Compound & Space group & Theory & Volume [Å³/atom] \\
\hline
La2Pd2Zn & C2/m & HSE06 & 23.1 \\